DFT results

[DFT-LDA] In2Sb4O8BrCl (space group I4/mmm) (remark: doubtful: it includes the strain energy of another functional's geometry): enthalpy of mixing ΔH_mix from the P4/mmm end members InSb₂O₄Br and InSb₂O₄Cl = 2.038 meV atom⁻¹